Simulation summary

With HSE06, with r2SCAN's spin-orbit correction, we obtain for β-PtO2 (Pnnm) a calculated photodiode Eg of 2.02 eV. Calculations on the (1 1 0) surface of Sn2CuBa (No. 63) with r2SCAN+rVV10 yield a surface energy per unit area of 0.76 J m-2.